B3 AlP, P-site H by r²SCAN → N_unpaired (q = +2) 0.0, N_unpaired (q = 0) 0.0, N_unpaired (q = -1) 1, on-site magnetic moment of H in the -1 charge state, integrated over the PAW sphere -0.01 μ_B
*AlHBr2 → *AlBr2 + *H over W(110) by r2SCAN+rVV10//rev-vdW-DF2 (remark: the same calculation in rev-vdW-DF2 missed its lab check) → transition-state energy relative to the adsorbed reactant 0.19 eV, apparent activation barrier, referenced to the gas-phase reactant -3.18 eV
grain boundary diffusion of Zn along the Σ5 (210)[001] symmetric tilt grain boundary in fcc Al by RPBE (remark: the same calculation in r2SCAN missed its lab check) → Q along [001] (formation + migration) 0.46 eV, Q along [1-20] (formation + migration) 0.71 eV, change in diffusion activation energy from bulk to boundary (direction of lowest activation energy) -0.71 eV, activation energy in the easiest direction minus the bulk value, plus the segregation energy -0.86 eV
Si0.5Ge0.5(100)-(2×1), with one H on each dimer atom, surface Ge atom (bonded to H and 3 Si; level with the surface's top heavy atom) by PBEsol ΔSCF on r2SCAN+rVV10 geometries (remark: one random arrangement of the alloy; a 3p hole stands in for the 3d one) → EB(Ge 3d5/2) (E_vac = 0, calibrated to one experimental line) 33.88 eV, EB(Ge 3d5/2) − EB(substrate Ge 3d5/2) 0.20 eV
AlH2(N(CH3)2)/Al3Ti(110) (Al-terminated) by optB88-vdW//rev-vdW-DF2 (remark: the same calculation in rev-vdW-DF2 missed its lab check on binding energies; some starts fell apart, so it may be short-lived) → Gibbs free energy change on adsorption (harmonic) at 200 °C and 10 Pa -0.85 eV, Gibbs free energy change on adsorption (harmonic) at 300 °C and 10 Pa -0.57 eV, Gibbs free energy change on adsorption (harmonic) at 400 °C and 10 Pa -0.29 eV
shorted FeCAP made of (001)-oriented Pca21 Hf0.5Zr0.5O2 and (111)-oriented, titanium-terminated TiN electrodes, 8 cation planes thick, ordered alloy, rock-salt TiN strained to fit the film, abrupt single-domain model, polarization counted from cubic fluorite, with 1/2 O added for each outermost cation at its top interface, at the top electrode by PBEsol on r2SCAN+rVV10 geometries (remark: the same calculation in r2SCAN+rVV10 missed its lab check; includes any change in the interface's bonding) → ΔφBn on switching P from pointing toward the electrode to pointing away from it 0.17 eV
low-density a-InGaZnO4 (ρ = 4.75 g/cm³), O atom (bonded to 2 Ga; to 1 In and 2 Ga without the defect; 3.52 Å from the defect) at an O vacancy (charge 0; the missing O was bonded to 2 In and 1 Ga; nearest metals Ga at 1.9 Å, In at 1.9 Å, In at 2.4 Å, Zn at 3.3 Å and Zn at 3.4 Å) by LAK on r2SCAN geometries (remark: such values missed their lab check; a learned potential made the glass; the structure isn't a minimum in HSE06) → NQCC C_Q for ¹⁷O -4.18 MHz
an O vacancy with added H near the interface of amorphous Al2O3 on amorphous InGaZn4O7, 0.2 Å into the amorphous InGaZn4O7 from interface 2 by HISS (remark: one site in one model; the passivant doesn't stay bonded at the defect; includes a wider rearrangement of the stack; the same calculation in HSE06 missed its lab check) → (+3/+1) charge transition level above the VBM of amorphous InGaZn4O7 2.99 eV